{"formula": "α-quartz SiO2", "sg": "P3221", "case": "S on O's site next to interstitial H, net spin 1 μB at charge 0 and 0 μB at charge -1, in a metastable form at charge -1", "xc": "HISS + one-dimensional multiphonon theory with HSE06 coupling", "remark": "one charge is never the lowest (negative U); one vibration describes it poorly; such values missed their lab check badly, and real capture can be far faster", "electron-capture cross section of the 0 charge state at 300 K, direct multiphonon process [cm²]": 1.2e-14}
{"formula": "a shorted capacitor of polar (Pca21) Hf0.5Zr0.5O2 (001) between W(110) electrodes", "case": "8 cation planes thick, ordered alloy, at -2% biaxial strain, bcc W strained to fit the film, abrupt single-domain model, polarization counted from cubic fluorite", "xc": "LDA on r2SCAN+rVV10 geometries", "remark": "the same calculation in r2SCAN+rVV10 missed its lab check; includes any change in the interface's bonding", "ΔΦ_B for electrons (P away from electrode − P toward electrode) [eV]": -0.36}
{"formula": "Cu", "sg": "Fm-3m, cubic", "case": "in shear on (001) along [110], other stresses relaxed", "xc": "RPBE", "remark": "past the first instability in r2SCAN", "true shear stress τ at γ = 14% [GPa]": 7.25}
{"formula": "HCHO* → CH2* + O* on EtCp-precovered Rh(111) (1.9 EtCp/nm²)", "case": "1.57 nm² cell", "xc": "r2SCAN+rVV10//rev-vdW-DF2", "remark": "the same calculation in rev-vdW-DF2 missed its lab check on clean surfaces' barriers; any barrier to entering the layer is left out; the slab's lower magnetic state isn't used", "transition-state energy referenced to the vapor-phase reactant [eV]": -0.14}
{"formula": "amorphous Ga-Zn-O with Ga:Zn = 1:1", "case": "O atom (of a hydroxyl; neighbours Ga at 1.85 Å (which has 4 O), Zn at 1.97 Å (4 O); H at 0.971 Å; 0.97 Å from the defect) at interstitial H (charge +1; as a hydroxyl; nearest metals Ga at 2.4 Å, Zn at 2.6 Å, Ga at 2.7 Å, Zn at 2.9 Å and Ga at 3.1 Å), 1 eV broadening, energy scale calibrated to ZnO's measured peak", "xc": "r2SCAN with a full core hole", "remark": "not checked against measurements; a learned potential made the glass", "maximum cross section σ_max of the sole O K-edge absorption peak [Mb]": 1.54}
{"formula": "zinc-blende SiGe", "case": "P-vacancy pair (P_{Ge}–Va_{Si}), an ordered alloy, net spin 0 μB at charge +1 and 1 μB at charge 0", "xc": "HSE06 + one-dimensional multiphonon theory", "remark": "such values missed their lab check badly, and real capture can be far faster", "hole capture cross-section σ_p at 300 K via direct multiphonon emission, defect charge q = 0 before capture [cm²]": 3.5e-14, "hole capture cross-section σ_p at 150 K via direct multiphonon emission, defect charge q = 0 before capture [cm²]": 6.8e-14, "hole capture cross-section σ_p at 450 K via direct multiphonon emission, defect charge q = 0 before capture [cm²]": 2.4e-14, "direct multiphonon rate coefficient for hole capture at T = 300 K into the defect with initial charge q = 0 [cm³/s]": 6e-07, "E_a(σ_p) near 300 K, q = 0 before capture [eV]": -0.03}
{"formula": "Y at the Mo(110)/TiN(001) coincidence interface", "case": "one solute atom per 0.84 nm², matched at 12:10 surface cells, rotated by 26.2°, TiN strained by -1.9% and -4.1%", "xc": "GGA-PBEsol", "remark": "not checked against measurements; an idealized interface, with no sites tried inside the TiN", "solute segregation energy to the lowest-energy site from a substitutional site in bulk Mo (negative if bound) [eV]": -1.64}
{"formula": "protolysis of CpRh(C2H4)2 by CH3CH2OH in the gas phase, giving Rh(CH3CH2O)(C2H4)2 and cyclopentadiene", "xc": "transition-state theory with Eckart tunneling on PW6B95-D3(BJ)//ωB97X-D3(BJ)", "remark": "the same calculation in ωB97M-V missed its lab check on rates", "log₁₀ of the rate coefficient in cm³ molecule⁻¹ s⁻¹ at 100 °C in the high-pressure limit": -34.5, "log₁₀ of the rate coefficient in cm³ molecule⁻¹ s⁻¹ at 200 °C in the high-pressure limit": -30.5, "log₁₀ of the rate coefficient in cm³ molecule⁻¹ s⁻¹ at 300 °C in the high-pressure limit": -27.9, "log₁₀ of the rate coefficient in cm³ molecule⁻¹ s⁻¹ at 400 °C in the high-pressure limit": -26.1}
{"formula": "fluorinated m-HfO2(001) [7.6 bridging F nm⁻², 1.9 O nm⁻² → 2 F each]", "case": "1.05 nm² cell", "xc": "r2SCAN+rVV10", "remark": "a rebuilt layer, which a real surface needn't reach; from a provisional projection; the starting surface has a lower form", "average ICOHP of intact back bonds to F and O before modification, for surface Hf that bonds to 1 added F [eV]": -4.36}
{"formula": "cubic Y2O3", "sg": "Ia-3, cubic", "case": "Ge-vacancy pair (Ge_{Y}–Va_{Y}), charge -1, spin 1/2, on the Y site with 6 O at a mean 2.28 Å and the Y site with 6 O at a mean 2.28 Å, about C1 symmetry, nucleus: O with 4 Y at 2.20 to 2.33 Å, 2.89 Å from the atom with the most spin", "xc": "r2SCAN on HSE06 geometries", "remark": "this charge is never the stable one; in a test radical the isotropic part was over 25% off the all-electron value", "¹⁷O isotropic hyperfine coupling constant [MHz]": -9.00, "uniaxial hyperfine constant b of the oxygen-17 nucleus (A∥ = a + 2b) [MHz]": -6.45}
{"formula": "amorphous Ta2O5 with 4.7 OH per nm²", "case": "surface O atom (bonded to Ta, and to Ta of the adsorbate; 0.4 Å below the adsorbate-free surface's top heavy atom) beside the adsorbed product of the step O-Ta(NtBu)(NEt2)2* + H2O → O-Ta(NtBu)(NEt2)(OH)* + HNEt2 (earlier: Ta(NtBu)(NEt2)3 binds at O-H and loses NEt2 as HNEt2), coverage 0.79 per nm²", "xc": "r2SCAN+rVV10", "remark": "one small patch, and a learned potential made the glass; the surface is metastable, as it has a lower form; the product may have lower forms", "length of the O–Ta bond [Å]": 1.86, "distance from surface O to the bonded Ta atom of the adsorbate [Å]": 1.96}
{"formula": "2H-MoS2", "case": "Ti-H pair (Ti_{Mo}–H_{i}), 2H polytype, at the measured lattice, charge -1, atom: Ti with 6 S at 2.39 to 2.42 Å, part of the defect", "xc": "PBEsol ΔSCF on r2SCAN geometries", "remark": "such values missed their lab check, which had only other elements", "Ti 2p binding energy minus that of titanium substituting for molybdenum in charge state -2 [eV]": 0.49}
{"formula": "amorphous InGaZnO4 (cooled at 3 K/ps)", "case": "O atom (bonded to 1 In, 1 Ga and 2 Zn; 3.28 Å from the defect) at an O vacancy (charge 0; the missing O was bonded to 2 In and 1 Ga; nearest metals In at 1.4 Å, In at 2.3 Å, Ga at 2.4 Å, In at 3.1 Å and Zn at 3.2 Å)", "xc": "r2SCAN meta-GGA", "remark": "not checked against measurements; a learned potential made the glass; with the core hole its sign may differ", "initial-state contribution to the O 1s binding energy shift from the average over O atoms in the defect-free film [eV]": -0.05, "O 1s BE shift (initial state only, same atom, defective minus pristine) [eV]": 0.09}
{"formula": "monolayer of GeS isostructural with SnS", "case": "at +2% strain along the armchair axis with the other axis held, in a form that is relaxed from a start with the two planes slid opposite ways, and the metals close together between the chalcogens, on the polar form's lattice", "xc": "r2SCAN+rVV10", "remark": "not checked against measurements", "energy relative to the polar phase [meV per 4-atom cell]": 67.42}
{"formula": "B2H6/In0.5Ga0.5As(110), clean surface", "case": "coverage 0.69 per nm², intact", "xc": "r2SCAN+rVV10", "remark": "the alloy is an ordered stand-in", "shortest nonbonded H···In distance between adsorbate H and surface In [Å]": 2.51, "largest change in B-H bond length on adsorption [Å]": 0.013}
{"formula": "a single Mg adatom at a B step (with a triangular microfacet) of Ru(0001)", "xc": "transition-state theory on r2SCAN+rVV10 with PBEsol's prefactor", "remark": "this method missed its lab check on barriers; the slab's magnetism may be an artefact; only a scale, as the barrier is under 3 kT", "per-path rate constant for adatom hopping on the terrace at 25 °C [s⁻¹]": 1.5e+11, "per-path rate constant for adatom hopping on the terrace at 100 °C [s⁻¹]": 2.6e+11, "per-path rate constant for adatom hopping on the terrace at 250 °C [s⁻¹]": 4.9e+11, "per-path rate constant for adatom hopping on the terrace at 400 °C [s⁻¹]": 6.9e+11}
{"formula": "CCCH2CH2CO adsorbed on Ir(100)", "xc": "rev-vdW-DF2", "net adsorbate charge (Bader partitioning of the electron density) [e]": -0.93, "Δφ on adsorption at 1.19 nm² per adsorbate [eV]": -0.69, "largest harmonic frequency of the adsorbed species [cm⁻¹]": 2991}
{"formula": "(111) face of bare platinum", "case": "ordered monolayer of the alcohol C10H5F17O (R-OH → RO* + ½ H2, R = 1H,1H,2H,2H-perfluorodecyl), 3 molecules per nm², 1 per cell", "xc": "r2SCAN+rVV10 on rev-vdW-DF2 geometries", "remark": "not checked against measurements", "reaction energy per molecule relative to the uncoated surface and gas-phase molecules (negative = favorable) [eV]": -0.47, "work function of the surface without the monolayer [eV]": 5.84}
{"formula": "InAs", "sg": "F-43m, cubic", "case": "in biaxial tension in (111), equal strains in the plane, free along its normal", "xc": "GGA-PBEsol", "average in-plane true stress at 0.8% biaxial strain [GPa]": 0.89, "average in-plane true stress at 2% biaxial strain [GPa]": 2.14, "average in-plane true stress at 4% biaxial strain [GPa]": 4.00, "average in-plane true stress at 6% biaxial strain [GPa]": 5.54, "average in-plane true stress at 8% biaxial strain [GPa]": 6.77, "average in-plane true stress at 10% biaxial strain [GPa]": 7.74}
{"formula": "a (001) superlattice of anatase TiO2 and ZrO2", "case": "5 and 1 cation planes in turn, stress-free, space group C2221, the ideal anatase cell's axes a ≤ b, single domain at 0 K and fixed strain", "xc": "DFT-LDA", "remark": "the same calculation in r2SCAN+rVV10 missed its lab check; functionals disagree on whether it's polar", "lowest eigenvalue of ε(0)": 22.4, "intermediate principal static dielectric constant": 106, "static relative permittivity ε_r (maximum principal value)": 108}
{"formula": "Mg-substituted BeO in the zinc blende structure, with a Mg cation site fraction of 25%", "case": "stress-free, one quasi-random Be36Mg12O48 cell", "xc": "r2SCAN+rVV10", "remark": "the same calculation in HSE06 missed its lab check", "computed bandgap (counting any defect levels) [eV]": 6.4}
{"formula": "gas-phase dissociative electron attachment e⁻ + PMe2(SiMe3) → PMe(SiMe3)⁻ + CH3", "xc": "PBE0-D3(BJ)//ωB97X-D3(BJ)", "remark": "not checked against measurements", "thermochemical threshold at 0 K [eV]": 1.74}
{"formula": "(110) surface of germanium with every outermost atom terminated by a single hydrogen atom", "case": "etch step (*Ge)(*GeH)2GeBr + HF(g) → (*Ge)(*GeH)GeBrF + *GeH2 (HF breaking the Ge-Ge chain bond), 1.36 nm² cell", "xc": "RPBE//r2SCAN+rVV10", "remark": "r2SCAN+rVV10 missed its lab check on barriers", "activation energy E_a with respect to the adsorbed reactant state [eV]": 2.56, "E(TS) − E(separated reactants) [eV]": 2.45, "E_a (reverse) [eV]": 0.96}
{"formula": "regular Si-O bond near the a-Al2O3/a-SiO2 interface", "case": "0.4 Å into the amorphous Al2O3 from interface 1, total charge 0, reaction: Si-O + H2 → Si-H + H-O", "xc": "r2SCAN meta-GGA", "remark": "one path at one site in one model; more than one step, with one saddle converged; not checked against measurements", "E_TS − E_IS [eV]": 3.02, "E_TS − E_FS [eV]": 2.19}